Simulation summary

Crystal	Space group	Case	observed	Method	Remark	Result
Ba2SeTe	Pmmn	(001) surface, 9.6 Å film	-	SevenNet-l3i5+D3(BJ) (machine-learned potential)	-	surface energy 0.6 J/m²
Ge₂As₂Te₅	P-3m1	-	a = 4.084, c = 17.01 Å (trigonal)	r2SCAN+rVV10	-	lattice constant a 4.112 Å; lattice constant c 16.82 Å
Ga4NAs2Sb	I-4	C substituting for N, 1 in 4	-	optB88-vdW	doubtful: it includes the strain energy of another functional's geometry	substitution energy 1.9 eV
La₅Pd₂Ga	Fmmm	V_La⁰ (14-fold site), relative to the pure elements, supercell of 32 atoms	-	BEEF-vdW	doubtful: it includes the strain energy of another functional's geometry	formation energy 0.9 eV
CuZnOS	P3m1	(11-20) facet, 10.0 Å thick	-	PBEsol+U	doubtful: it includes the strain energy of another functional's geometry	surface energy 0.6 J/m²
Sc₄Ru₂NiGa	R-3m	V_Ga⁰, simulation box of 32 atoms	-	DFT (LDA)	-	density of states within about 0.4 eV of the Fermi level 0.560 states/eV per atom
TlHgCl₃	Pnma	(100) facet, 9.1 Å thick	-	DFT (PBEsol)	-	surface energy 0.2 J/m²
SrSnF₆	Fm-3m	-	-	PBEsol+D3(BJ)	-	mean electron effective mass 0.79 electron masses
Hf₄Zr₂CN₅	C2/m	(010) facet, 9.6 Å thick	-	DFT (PBEsol)	-	surface energy 3.0 J/m²
Au₅Ag₄Ge	P4/mmm	(101) facet, 11.4 Å thick	-	r2SCAN+SOC	doubtful: it includes the strain energy of another functional's geometry	surface energy 1.0 J/m²
Sc₂ZrAl₆	P6/mmm	(10-10) facet, 6.6 Å thick	-	DFT (r2SCAN)	-	surface energy 1.4 J/m²
V₃Se₃S	Cm	-	-	MACE-MPA-0 (machine-learned potential)	doubtful: it relaxed to a cell whose proportions differ from the given one's by over 8%	volume 18 Å³ per atom